Computed values

gaseous VPhCl3, name: trichloro(phenyl)vanadium by binary-encounter-Bethe (BEB) theory on G0W0 levels//ωB97X-D3(BJ) (remark: not checked against measurements) → electron-impact TICS at 10 eV 0.115 Å², electron-impact TICS at 12 eV 0.960 Å², electron-impact TICS at 15 eV 4.32 Å², electron-impact TICS at 20 eV 10.6 Å², electron-impact TICS at 30 eV 19.2 Å², electron-impact TICS at 50 eV 26.1 Å²